Computed values

r2SCAN run on TaRhSi [Pnma], Ag substituting for Rh, 25% Ag finished: lattice constant a = 6.418 Å, lattice constant b = 3.750 Å, lattice constant c = 7.390 Å, mean distance from the doped site to its 4 nearest neighbours = 2.493 Å, change in volume per atom = 2.079 %
r2SCAN run on orthorhombic ordered Cd₀.₇₅Hg₀.₂₅Te [Pmm2], Al_Cd defect (site 2 of 2), 1 in 12 finished: lattice constant a = 4.651 Å, lattice constant b = 9.245 Å, lattice constant c = 6.569 Å, mean distance from the doped site to its 4 nearest neighbours = 2.666 Å, change in volume per atom = 0.010 %
HSE06 run on monoclinic KAuCdS₂ [P2/c] finished: lattice constant a = 5.587 Å, lattice constant b = 6.989 Å, lattice constant c = 7.156 Å
r2SCAN run on tetragonal Ta₂CrPd₉ [P4/mmm] finished: lattice constant a = 3.929 Å, lattice constant c = 11.78 Å
PBEsol run on trigonal Co₇Ge₃Si [P3m1], Sb_Ge defect (8-fold site), 8.33% Sb finished: lattice constant a = 3.889 Å, lattice constant c = 9.821 Å, mean distance from the doped site to its 8 nearest neighbours = 2.553 Å, change in volume per atom = 0.935 %
r2SCAN run on hexagonal ordered LaAs₀.₅Sb₀.₅ [P6₃/mmc] finished: lattice constant a = 4.485 Å, lattice constant c = 15.16 Å
r2SCAN run on orthorhombic Sr₂Zn₄AlSn₃ [C222] finished: lattice constant a = 6.359 Å, lattice constant b = 6.362 Å, lattice constant c = 11.45 Å
r2SCAN run on orthorhombic Ba₃Al₂GeSi [Imm2] finished: lattice constant a = 4.333 Å, lattice constant b = 5.151 Å, lattice constant c = 19.99 Å, density = 4.218 g/cm³, mean distance to the nearest neighbour = 2.985 Å, shortest distance between two atoms = 2.555 Å